{"compound": "monoclinic Al6PAs3Sb2", "space_group": "Cm", "method": "PBE", "lattice constant a [Å]": 17.98, "lattice constant b [Å]": 4.144, "lattice constant c [Å]": 8.305}
{"compound": "trigonal InAl2N2P", "space_group": "P3m1", "system": "V_N[0] defect (next to 3 Al and 1 In), 24-atom cell", "method": "LAK", "density of states within about 0.4 eV of the Fermi level [states/eV per atom]": 0.123}
{"compound": "carbon (C)", "system": "Si_C defect in a sheet, 1 in 32", "method": "PBEsol+D3", "remark": "doubtful", "electron affinity [eV]": 4.2}
{"compound": "orthorhombic Li6SbAs", "space_group": "Amm2", "method": "MACE-MPA-0 (machine-learned potential)", "shear modulus (Hill average) [GPa]": 27.91, "Young's modulus (Hill average) [GPa]": 65.70, "highest zone-centre vibration of the computed cell [cm⁻¹]": 437.3, "energy of mixing from Li3Sb and Li3As in the P63/mmc structure [meV/atom]": 11.70}
{"compound": "trigonal Zr3SnS8", "space_group": "P-3m1", "system": "two-dimensional (2D) nanosheet, 1 layer", "method": "PBE+D3(BJ)", "electron affinity [eV]": 6.5}
{"compound": "hexagonal tungsten disulphide (WS2)", "space_group": "P63/mmc", "system": "Cl_S defect, 1 in 16", "method": "PBE+D3(BJ)", "lattice constant a [Å]": 3.147, "lattice constant c [Å]": 12.14, "mean distance from the doped site to its 3 nearest neighbours [Å]": 2.512, "change in volume per atom [%]": -0.222}
{"compound": "Na2HCl", "space_group": "R-3m", "system": "Se substituting for Cl, under -0.8% of biaxial strain in the (0001) plane ({111} on the underlying cubic axes), 1 in 7", "method": "PBE", "net spin moment of the cell [μB]": 1, "largest spin moment on one atom [μB]": 0.855}
{"compound": "α-ThSi2-type lanthanum disilicide", "method": "r2SCAN+SOC", "density of states within about 0.4 eV of the Fermi level [states/eV per atom]": 0.434}
{"compound": "tetragonal SrNi2As2(100) surface", "space_group": "I4/mmm", "system": "8.3 Å film", "method": "PBE", "surface energy [J/m2]": 0.8}
{"compound": "Li3Cl2Br", "space_group": "P3m1", "system": "neutral Cl-on-Br antisite (site 1 of 2), 36-atom cell", "method": "PBE", "theoretical widest gap near the Fermi level [eV]": 5.033, "theoretical gap between filled and empty levels [eV]": 5.033}
{"compound": "cubic CoCuAl(110) surface", "space_group": "F-43m", "system": "7.7 Å film", "method": "PBEsol", "density of states within about 0.2 eV of the Fermi level [states/eV per atom]": 0.831, "spin polarisation near the Fermi level [%]": -66.91, "largest spin moment on one atom [μB]": 1.662}
{"compound": "monoclinic W2Mo(100) surface", "space_group": "C2/m", "system": "19.1 Å film", "method": "LDA", "work function [eV]": 4.3}